First-principles data

tantalum niobium silicide (Ta₂Nb₄Si₅) [C2/c], Zr-for-Ta substitution (Zr(Ta)), substitution level 1/8 by PET-OMAD-S (machine-learned potential) -> energy of substitution -0.12 eV
V-Mo compound VMo₂ [Cmcm], (001) surface plane, t_film = 13.0 Å by PET-MAD-S 1.6 (machine-learned potential) -> specific surface energy 2.95 J/m²
C15 ScAl2 [Fd-3m], Hf substituting for Sc, 1 in 8 by PBEsol -> average DOS within approximately ±0.4 eV of the Fermi level 0.527 states/eV per atom
Ga₃InAs₂Sb₂ [Cm] by PBEsol -> heat of formation -0.17 eV/atom
Hf-Zr-Mn-Fe compound HfZrMnFe [F4̄3m], neutral Zr antisite on the Mn site (Zr(Mn)), cell size N_atoms = 32 by HSEsol -> average DOS within approximately ±0.4 eV of the Fermi level 0.401 states/eV per atom, spin polarization P close to the Fermi level 11.47 %, total spin moment per cell 3.008 μ_B, highest spin moment of any atom 0.966 μ_B
zirconium tin selenide (ZrSn₂Se₆) [P3̄m1], P-for-Se substitution (P(Se)) (site 3 of 3), substitution level 1/24 by r²SCAN+rVV10 (remark: doubtful) -> total spin moment per cell 0.995 μ_B
cubic SrTiO3 [Pm-3m], Gd substituting for Ti, 1 in 8 by r2SCAN (remark: doubtful) -> theoretical width of the largest electronic gap close to E_F 2.134 eV; vs expt.: undoped SrTiO3 (cubic perovskite, Pm-3m): band gap 3.2 eV
Sr-Zn-In compound Sr₂ZnIn₂ [C2/m], neutral Sr-site vacancy (V(Sr)) (8-fold site), 30 atoms per supercell, pure elements as reference by HSE06 (remark: doubtful: it includes the strain energy of another functional's geometry) -> formation enthalpy 2.18 eV
Ag₂BrCl₃ [Pm], two-dimensional crystal, 2-layer by r²SCAN+D4 -> average DOS within approximately ±0.2 eV of the Fermi level 0.752 states/eV per atom
La-Sc-Al compound LaSc₅Al₄ [P4/mmm] by HSE06 (remark: doubtful: it includes the strain energy of another functional's geometry) -> heat of formation -0.39 eV/atom
NiC₄N₂H₈O₄ [C2/m], Cl-for-O substitution (Cl(O)), substitution level 1/8 by rVV10 -> energy of substitution 3.09 eV
Sr-Rh-Zn compound SrRh₃Zn₂ [P6/mmm] by r²SCAN+SOC -> theoretical band gap 0.00 eV
lithium lanthanum iron oxide (LiLa₂FeO₆) [R3̄], Ir-for-Fe substitution (Ir(Fe)), substitution level 1/4 by r²SCAN+rVV10 (remark: not the ground state) -> energy of substitution 2.30 eV
calcium lanthanum sulfide (CaLaS₂) [P4/mmm], (110) surface plane, t_film = 11.5 Å by optB88-vdW -> average DOS within approximately ±0.2 eV of the Fermi level 0.324 states/eV per atom
Ag-Al compound AgAl [R3̄m], Sn-for-Al substitution (Sn(Al)) (next to 3 Ag and 9 Al), substitution level 1/16 by LDA (remark: doubtful: it includes the strain energy of another functional's geometry) -> energy of substitution 0.82 eV
Zr-Pd-Ag compound ZrPdAg [I4mm] by r2SCAN -> lattice parameter along the a axis 3.508 Å, unit-cell edge length c 8.758 Å, crystal density 9.412 g/cm3, mean distance to the closest neighbouring atom 2.830 Å, min. internuclear distance 2.825 Å
Al₅InN₃P₃ [P3m1], Ge-for-P substitution (Ge(P)) (next to 3 Al and 1 In), substitution level 1/12 by r2SCAN -> lattice parameter along the a axis 3.533 Å, unit-cell edge length c 17.38 Å, average of the 4 shortest interatomic distances from the doping site 2.358 Å, change in cell volume per atom 0.215 %
KHS [R3m], (11-20) surface, 9.8 Å film by r2SCAN -> electron affinity (EA) 1.34 eV
magnesium yttrium germanide (Mg₂YGe₂) [I4/mmm] by r2SCAN -> lattice parameter along the a axis 4.221 Å, unit-cell edge length c 11.75 Å
Zr-In-Al compound Zr₃In₂Al [P4/mmm], neutral Al antisite on the Zr site (Al(Zr)) (next to 8 In and 4 Zr), cell size N_atoms = 24 by r2SCAN -> average DOS within approximately ±0.4 eV of the Fermi level 0.555 states/eV per atom
strontium silver telluride (SrAg₂Te₂) [I4/mmm], neutral Te-site vacancy (V(Te)), cell size N_atoms = 25 by r2SCAN -> mean outward NN displacement Δr around the defect -0.312 Å, largest host-atom relaxation distance 0.805 Å
CuSbS₂ (copper antimony disulphide) [P1̄] by HSE06 -> theoretical width of the largest electronic gap close to E_F 1.899 eV, theoretical E_gap (HOMO-LUMO) 1.899 eV; vs expt.: CuSbS2 (Pnma): band gap 1.5 eV (approximate)
Zn2SiF8 [C2/m], (100) surface, 8.7 Å film by mBEEF -> electron affinity (EA) 4.09 eV
Sc-Ru-Ga-Al compound Sc₃RuGa₂Al₃ [P6̄2m] by r2SCAN -> heat of formation -0.74 eV/atom